Calculated properties

Hf3ZrC4 (space group Pm-3m, #221), neutral antisite Zr on the Hf sublattice (Zr_Hf), 64-atom cell, from the pure elements | PET-MAD-S 1.6 (machine-learned potential) | formation enthalpy 0.14 eV
Fe3Al (space group I4/mmm, #139) | r2SCAN | magnetization M 1.74 μB per atom; vs experiment: Fe3Al (Fm-3m): saturation moment per atom = 1.3 μB
Ba4Sr4Ge4AsSe15 (space group Cm, #8) | LDA (remark: doubtful: the moment doesn't fit the electron count, so bands are partly filled on this k-mesh) | theoretical largest energy gap near the Fermi level 1.226 eV | theoretical HOMO-LUMO gap 0.000 eV
RuIr (space group Cm, #8), substitutional Pt on the Ru site (Pt_Ru) (site 5 of 5), 1 in 15 | r2SCAN | substitution energy 0.40 eV